O_i in a-In-Ga-Zn-O (In:Ga:Zn = 1:1:4), charge -2, as an oxide ion, with O bonded to Zn at 1.87 Å, Zn at 1.95 Å, In at 2.10 Å by r²SCAN (remark: a learned potential made the glass) => maximum harmonic wavenumber ν̃_max of the defect atoms, host held fixed 596 cm-1, Bader partial charge on that oxygen -1.29 e
β-Si₃N₄(0001) with no adsorbed species, band of the scissor of CH2 bonded to C and N (mixed with the umbrella of CH3 bonded to N; the lower in wavenumber of 2 such; one mode per cell) at the reacting site after the step Hf(NEtMe)4 → Hf(NEtMe)3* + NEtMe*, in-plane cell area of 1.5 nm² by GGA-PBEsol (remark: not checked against measurements; the product may have lower forms) => infrared intensity I⊥ (per cell, field perpendicular to the surface plane) 0.3 km/mol
bare Cu(111), reaction HfCp(NMe2)3 → Hf(C5H5)(NMe2)2* + NMe2* (HfCp(NMe2)3 = (cyclopentadienyl)tris(dimethylamido)hafnium) at a full inhibitor layer of methanesulfonic acid (bound by MeSO3H → CH3SO3* + ½ H2; 5.4 per nm²), less one molecule per cell,, 1.48 nm² cell, gas at 10 Pa by transition-state theory on rev-vdW-DF2//r²SCAN+rVV10 (remark: not checked against measurements; an unconfirmed saddle; the inhibitors move aside, over an unknown barrier; the reference layer relaxed to a lower form; with estimated vibrations) => log10 of the forward rate constant from the adsorbed state (s⁻¹) at 250 °C -7.8
diamond cubic Si (Fd-3m), Feᵢ defect, charge 0, spin 1, about Td symmetry, nucleus: Si with 4 Si at 2.35 to 2.36 Å, 4.52 Å from the atom with the most spin, mean of 12 alike by r²SCAN on HSE06 geometries (remark: the isotropic part lacks core polarization) => ²⁹Si Fermi contact term -2.86 MHz, b(²⁹Si) (A∥ = a + 2b) -0.47 MHz
single Mn atom adsorbed on the bare (-111) surface of monoclinic HfO₂, unreacted adsorbed state by r²SCAN+rVV10 (remark: this method missed its lab check; rests on an intact structure that is metastable against reacting with the surface) => adatom binding energy Eb, free-atom reference (positive = bound) 1.52 eV
GaP(001) 2×2 surface under H coverage, reaction Al(CH3)3(g) + H* → Al(CH3)2* + CH4(g) (exchange with a surface group; the molecule's C atom bonds to the surface group's H atom, and the rest of the molecule stays on the surface) at a surface P atom, every dimer bearing a single H, lateral cell area of 1.18 nm² by r²SCAN+rVV10 => R(C-H) in the transition-state geometry, new bond 1.50 Å, TS bond length of the Al–C bond that is cleaved 2.11 Å, TS bond length of the P–H bond that is cleaved 1.67 Å, lower bound on the magnitude of the imaginary frequency at the transition state 980 cm-1
gas-phase ion-pair formation e⁻ + Si(OH)(OEt) → Si(OH)⁺ + OEt⁻ + e⁻ by B2GP-PLYP-D3(BJ)//ωB97X-D3(BJ) (remark: not checked against measurements) => 0 K thermochemical threshold energy 9.78 eV
low-density a-InGaZnO₄ model with ρ = 4.75 g·cm⁻³, 9 O atoms (those within 4 Å of the defect) at an O vacancy (charge +2; the missing O was bonded to 2 In and 1 Zn; nearest metals In at 2.5 Å, Zn at 2.6 Å, In at 2.7 Å, Ga at 3.3 Å and Ga at 3.6 Å) by r²SCAN (remark: not checked against measurements; a learned potential made the glass; the structure isn't a minimum in HSE06; includes a lasting rearrangement of the glass; without the cell's charged background, about 0.2 eV higher per unit of positive charge) => mean initial-state chemical shift in O 1s binding energy with respect to the same sites in the defect-free host 0.19 eV
amorphous oxide with a metal composition of In:Ga:Zn = 5:1:6, O atom (bonded to 2 In and 1 Ga; 2.72 Å from the defect) at interstitial H (charge -1; as H on metal; nearest metals Zn at 1.9 Å, In at 2.0 Å, In at 2.2 Å, Zn at 3.2 Å and Ga at 3.3 Å) by HSE06 on r²SCAN geometries (remark: such values missed their lab check; a learned potential made the glass; usually not the lowest form at this charge) => oxygen-17 quadrupolar coupling C_Q 5.30 MHz
compacted amorphous SiO₂, one Kr atom, at the transition state in the bottleneck of one simulation cell, within a ring of 9 Si and 9 O, centered 2.16 Å from the nearest atom of the unperturbed glass, shortest contact Kr···O 2.62 Å by r²SCAN+rVV10 (remark: the glass is a bond-switching model) => net Bader charge of the krypton atom 0.03 e, maximum displacement magnitude among the glass matrix atoms 0.56 Å, deformation energy of the glass 1.31 eV
amorphous oxide with a metal composition of In:Ga:Zn = 3:1:1, O atom (neighbours Ga at 1.88 Å (which has 4 O), In at 2.13 Å (5 O), In at 2.20 Å (5 O), In at 2.59 Å (4 O); 2.74 Å from the defect) at an O vacancy (charge 0; the missing O was bonded to 2 In and 1 Zn; nearest metals In at 2.0 Å, Zn at 2.1 Å, In at 2.6 Å, In at 2.7 Å and Ga at 3.4 Å) by r²SCAN (remark: not checked against measurements; a learned potential made the glass; it may ionize in a larger cell; with the core hole its sign may differ) => O 1s XPS binding energy shift (initial-state approximation) referenced to the mean of all O sites in the defect-free film 1.07 eV, O 1s BE shift (initial state only, same atom, defective minus pristine) 0.30 eV
the gas-phase dissociative ionization e⁻ + ZnMe(OH) → Zn(OH) + CH3⁺ + 2 e⁻ by PBE0-D3(BJ)//ωB97X-D3(BJ) (remark: not checked against measurements) => 0 K thermochemical threshold energy 13.13 eV
reaction Hacac* → acac* + H* on Al/Sc-terminated Al3Sc(111), Hacac: acetylacetone (enol), acac: acetylacetonate by rev-vdW-DF2 (remark: this method missed its lab check) => intrinsic activation energy of the surface step, from the adsorbed reactant 0.43 eV, apparent activation barrier, referenced to the gas-phase reactant -1.21 eV
dissociative electron attachment to gas-phase GeF₂(OH)₂ producing GeF₂(OH)⁻ and OH by PBE0-D3(BJ)//ωB97X-D3(BJ) (remark: not checked against measurements) => 0 K thermochemical threshold energy 1.05 eV
the gas-phase silylation TiI4 + Si2H6 → Ti(SiH3)I3 + SiH3I by transition-state theory with Eckart tunneling on r²SCAN-D4//ωB97X-D3(BJ) (remark: not checked against measurements) => log10(k∞/cm³ molecule⁻¹ s⁻¹) at 100 °C -38.0, log10(k∞/cm³ molecule⁻¹ s⁻¹) at 200 °C -33.0, log10(k∞/cm³ molecule⁻¹ s⁻¹) at 300 °C -29.7, log10(k∞/cm³ molecule⁻¹ s⁻¹) at 400 °C -27.3
short-circuited Cu(111)/Pca2_1-ZrO₂(001)/Cu(111) heterostructure, thickness 8 cation planes, fcc-Cu strained in plane to the ferroelectric, atomically sharp interfaces, monodomain, polarization with respect to the cubic fluorite phase by RPBE on r²SCAN+rVV10 geometries (remark: the same calculation in HSE06 missed its lab check) => electron barrier height for polarization directed away from the interface 1.74 eV, electron Schottky barrier height with polarization pointing toward the interface 2.04 eV, EF − EV at the interface that the polarisation points away from 2.20 eV, hole barrier height for polarization directed toward the interface 1.91 eV
alpha-quartz GeO₂ (P3₁21), V_O defect, charge +1, spin 1/2, about C1 symmetry, nucleus: O with 2 Ge at 1.74 to 1.76 Å, 1.76 Å from the atom with the most spin by PBEsol on HSE06 geometries (remark: this charge is never the stable one) => ¹⁷O hyperfine coupling (Axx + Ayy + Azz)/3 -76.8 MHz, anisotropic ¹⁷O hyperfine coupling constant b (A∥ = a + 2b) -12.4 MHz, CQ(¹⁷O) -7.49 MHz, integrated spin magnetization in the atom's Voronoi volume 0.081 electrons
gas-phase dissociative electron attachment e⁻ + SnMe2(CF3) → SnMe(CF3) + CH3⁻ by ωB97M-V//ωB97X-D3(BJ) (remark: not checked against measurements) => 0 K thermochemical threshold energy 1.56 eV
In₀.₂₅Ga₀.₇₅N (10-10) surface, otherwise clean, reaction Mg(C5H5)2(g) + NH2* → NH(MgC5H5)* + C5H6(g) (exchange with a surface group; the two bonds swap partners) at a surface Ga atom, H on an adjacent N, 1.39 nm² surface cell by RPBE//r²SCAN+rVV10 (remark: not checked against measurements; a higher saddle may lie on the way; a lower path may exist; crowded by its periodic images; one random arrangement of the alloy; the saddle covers only a later part of the step) => activation energy from the start of the reaction path 1.50 eV, ΔETS with reactants at infinite separation as reference 0.74 eV, reverse activation barrier measured from the adsorbed final state 0.44 eV
wurtzite GaN co-doped with Mg (4.17% of cation sites) and Zr (4.17% of cation sites), zero pressure, one Ga₄₄Mg₂Zr₂N₄₈ SQS by GGA-PBEsol (remark: the same calculation in r2SCAN+rVV10 missed its lab check) => high-frequency relative permittivity ε∞ perpendicular to c 5.94, ε∞ parallel to c 6.15
Si₂N₂O on (001) silicon, Si dangling bond (backed by three Si, a centre of the Pb family) near the interface, 0.8 Å into the Si from interface 1, total charge 0, reaction: Si-H → bare Si + H in a nearby bond by HISS + transition-state theory with a kT/h prefactor (remark: one path at one site in one model; the same calculation in HSE06 missed its lab check) => log10 of the ZPE-corrected forward rate constant in s⁻¹ at 125 °C -23.4, log10 of the ZPE-corrected forward rate constant in s⁻¹ at 400 °C -8.3, log10 of the ZPE-corrected reverse rate constant in s⁻¹ at 125 °C 1.3, log10 of the ZPE-corrected reverse rate constant in s⁻¹ at 400 °C 6.3
wurtzite GaN with 8.33% In on the cation sublattice, (0001) film, +3% biaxial strain, one Ga₄₄In₄N₄₈ SQS by r²SCAN (remark: not checked against measurements) => kt2 (electromechanical coupling) 4.0 %
AlN(10-10), with one F on each top Al and one H on each top N, after replacing 2.2 N per nm² by 3 F each, surface area of 0.93 nm² per cell by r²SCAN+rVV10 (remark: a rebuilt layer, which a real surface needn't reach; from a provisional projection) => pre-modification ⟨ICOHP(Al–N)⟩ over unbroken backbonds of outward-displaced surface Al coordinated by 1 added F -5.49 eV, avg. intact Al-N back-bond ICOHP (after modification, lifted surface Al bonded to 1 added F) -4.99 eV
*CCHCHC + *O → *CCHCC + *OH on Rh(211) by rev-vdW-DF2 (remark: the barrier may be too low, as DFT didn't follow the whole path) => carbon-hydrogen distance in the activated complex (bond being broken) 1.87 Å, transition-state H–O distance for the bond being formed 1.02 Å, magnitude of the imaginary vibrational wavenumber at the saddle point, slab kept rigid 32 cm-1, net QTAIM charge on the adsorbate in the transition state -1.19 e, zero-point energy correction to the forward activation energy -0.06 eV